Computed values

- gas-phase dissociative ionization e⁻ + BCl2(iPr-amd) → BCl(iPr-amd)⁺ + Cl + 2 e⁻, iPr-amd: N,N'-diisopropylacetamidinato: r2SCAN-D4//ωB97X-D3(BJ) (remark: not checked against measurements) thermochemical threshold at 0 K 9.70 eV
- the gas-phase dissociative ionization e⁻ + TaF5(NH3) → TaF5 + NH3⁺ + 2 e⁻: CCSD(T)//ωB97X-D3(BJ) (remark: not checked against measurements) thermochemical threshold at 0 K 11.47 eV
- gas-phase dissociative electron attachment e⁻ + CoH(cod) → Co(cod)⁻ + H, cod: 1,5-cyclooctadiene: B2GP-PLYP-D3(BJ)//ωB97X-D3(BJ) (remark: not checked against measurements; a ground state's spin is unsure; spin-contaminated; an electronic state is unsure) thermochemical threshold at 0 K 2.52 eV
- the gas-phase dissociative ionization e⁻ + TeH(NiPr2) → Te(NiPr2) + H⁺ + 2 e⁻: r2SCAN-D4//ωB97X-D3(BJ) (remark: not checked against measurements) thermochemical threshold at 0 K 15.92 eV
- the gas-phase dissociative ionization e⁻ + ZnHPh → ZnH + Ph⁺ + 2 e⁻: CCSD(T)//ωB97X-D3(BJ) (remark: not checked against measurements) thermochemical threshold at 0 K 12.00 eV
- the gas-phase dissociative electron attachment e⁻ + GaMe3(thf) → GaMe3⁻ + THF, thf: tetrahydrofuran: ωB97M-V//ωB97X-D3(BJ) (remark: not checked against measurements) thermochemical threshold at 0 K 0.83 eV
- the gas-phase dissociative ionization e⁻ + Zr(NCO)(NMe2)3 → Zr(NMe2)3 + NCO⁺ + 2 e⁻: r2SCAN-D4//ωB97X-D3(BJ) (remark: not checked against measurements) thermochemical threshold at 0 K 17.04 eV
- gas-phase dissociative electron attachment e⁻ + Hf(OMe)4 → Hf(OMe)3⁻ + OCH3: CCSD(T)//ωB97X-D3(BJ) (remark: not checked against measurements) thermochemical threshold at 0 K 4.68 eV
- gas-phase dissociative ionization e⁻ + Ti(OMe)4(OMe2) → Ti(OMe)4⁺ + Me2O + 2 e⁻: r2SCAN-D4//ωB97X-D3(BJ) (remark: not checked against measurements) thermochemical threshold at 0 K 8.93 eV
- the gas-phase dissociative ionization e⁻ + La(SiMe3)Cl2 → La(SiMe3)Cl + Cl⁺ + 2 e⁻: CCSD(T)//ωB97X-D3(BJ) (remark: not checked against measurements) thermochemical threshold at 0 K 18.39 eV
- gas-phase dissociative electron attachment e⁻ + IrCp(CO)(NCMe) → IrCp(CO)⁻ + MeCN, NCMe: acetonitrile: PBE0-D3(BJ)//ωB97X-D3(BJ) (remark: not checked against measurements) thermochemical threshold at 0 K 0.32 eV
- the gas-phase dissociative ionization e⁻ + TiH(vinyl)3 → Ti(vinyl)3⁺ + H + 2 e⁻: r2SCAN-D4//ωB97X-D3(BJ) (remark: not checked against measurements) thermochemical threshold at 0 K 8.56 eV
- electron-induced gas-phase heterolysis of P(CF3)2 to P(CF3)⁺ and CF3⁻ with rearrangement of the cation: CCSD(T)//ωB97X-D3(BJ) (remark: not checked against measurements) thermochemical threshold at 0 K 9.28 eV
- the gas-phase dissociative ionization e⁻ + ScCl2(NEt2) → ScCl(NEt2) + Cl⁺ + 2 e⁻: r2SCAN-D4//ωB97X-D3(BJ) (remark: not checked against measurements) thermochemical threshold at 0 K 18.33 eV
- gas-phase dissociative ionization e⁻ + ZnMe(NC4H8) → Zn(NC4H8)⁺ + CH3 + 2 e⁻, ligand: pyrrolidino: CCSD(T)//ωB97X-D3(BJ) (remark: not checked against measurements) thermochemical threshold at 0 K 10.45 eV
- gas-phase dissociative ionization e⁻ + Co(vtms)(CO)(NO) → Co(CO)(NO)⁺ + SiMe3(vinyl) + 2 e⁻, vtms: vinyltrimethylsilane: ωB97M-V//ωB97X-D3(BJ) (remark: not checked against measurements; spin-contaminated) thermochemical threshold at 0 K 8.65 eV